Task: estimate the HSE06 with spin-orbit coupling result for Bi2Se [P-3m1].
Answer: narrowing of HSE06's band gap by spin-orbit coupling 0.00 eV